Computed values

formula, space group, case, functional, remark, substitution energy [eV]
Mo2STe3, P3m1, "Sb substituting for Te (site 2 of 3), 1 in 12", SCAN, doubtful: it includes the strain energy of another functional's geometry, 1.16